{"formula": "Sr2AlNbO6 (strontium aluminum niobate)", "sg": "I4/m", "case": "neutral missing Al atom, periodic cell with 40 atoms", "xc": "DFT-HSE06", "theoretical maximum gap around the Fermi energy [eV]": 3.206, "theoretical ε(lowest unoccupied) − ε(highest occupied) [eV]": 0.000, "maximum site-projected spin moment [μ_B]": 0.411}
{"formula": "InY4Se3", "sg": "I4/mmm", "case": "substitutional P impurity at the Se site (site 2 of 2), on 1 of 15 sublattice sites", "xc": "DFT-PBEsol", "near-Fermi-level density of states (DOS, window half-width ≈ 0.4 eV) [states/eV per atom]": 0.314}
{"formula": "AlGa2As3", "sg": "I-4m2", "case": "substitutional Ge impurity at the As site (next to 2 Al and 2 Ga), 16.7% Ge doping, -1.2% biaxial strain in the (001) plane", "xc": "DFT (LDA)", "theoretical maximum gap around the Fermi energy [eV]": 0.471, "theoretical ε(lowest unoccupied) − ε(highest occupied) [eV]": 0.000}
{"formula": "YHBrI", "sg": "R3m", "xc": "PET-OMat-S+D3(BJ) (machine-learned potential)", "remark": "without LO-TO splitting", "highest optical phonon frequency at Γ [cm⁻¹]": 1010}